Computed values

amorphous InGaZnO4 of low density (5.53 g/cm³), 12 O atoms (those within 4 Å of the defect) at an O vacancy holding one H (charge -1; as H on metal; the missing O was bonded to 2 In, 1 Ga and 1 Zn; nearest metals Zn at 1.6 Å, In at 2.0 Å, In at 2.7 Å, Ga at 3.3 Å and Zn at 3.4 Å) by DFT-r2SCAN (remark: not checked against measurements; a learned potential made the glass; metals trap two of the electrons, and in HSE06 such forms are almost never as stable as charge +1; includes a lasting rearrangement of the glass; without the cell's charged background, about 0.2 eV higher per unit of positive charge) -> mean initial-state O 1s binding-energy shift (relative to the same atoms without the defect) -0.12 eV